Computed values

[HSE06] SrMg₂Rh₂(100) [P4/mbm, no. 127], 11.6 Å thick film (remark: doubtful: it includes the strain energy of another functional's geometry): surface energy per unit area = 1.34 J/m^2
[PBEsol] Cu₂InAlTe₄(100) [I4̄2m, no. 121], 9.1 Å thick film: surface energy per unit area = 0.56 J/m^2
[PBEsol] Ti₅AuIn₄(110) [P4/mmm, no. 123], 8.3 Å thick film: surface energy per unit area = 1.48 J/m^2
[PET-OMAD-S (machine-learned potential)] Pt₂Cu(0001) [R3̄m, no. 166], 13.2 Å thick film: surface energy per unit area = 1.10 J/m^2
[SevenNet-l3i5 (machine-learned potential)] NiTi₂O₅(001) [Cmcm, no. 63], 9.8 Å thick film: surface energy per unit area = 1.12 J/m^2
[HSE12s] W5Mo3 [P4/mmm], (110) surface, 8.9 Å film (remark: doubtful: it includes the strain energy of another functional's geometry): surface energy per unit area = 3.70 J/m^2
[r2SCAN] TiBi₄(100) [P4/mcc, no. 124], 13.9 Å thick film (remark: doubtful: it includes the strain energy of another functional's geometry): surface energy per unit area = 0.23 J/m^2
[HSE06] TiNb2Mo3 [Cmm2], (100) surface, 9.5 Å film (remark: doubtful: it includes the strain energy of another functional's geometry): surface energy per unit area = 2.96 J/m^2
[HSE06] SrPt₂Si(112̄0) [P6₂22, no. 180], 7.2 Å thick film (remark: doubtful: it includes the strain energy of another functional's geometry): surface energy per unit area = 1.40 J/m^2
[PBEsol] In₂S₃(110) [Imm2, no. 44], 11.2 Å thick film: surface energy per unit area = 0.43 J/m^2
[LDA] Sr2MgSb2 [Cmc21], (110) surface, 9.2 Å film (remark: doubtful: it includes the strain energy of another functional's geometry): surface energy per unit area = 0.85 J/m^2
[mBEEF] PdAg₄Zn₅(101) [P4/mmm, no. 123], 6.0 Å thick film (remark: doubtful: it includes the strain energy of another functional's geometry): surface energy per unit area = 1.01 J/m^2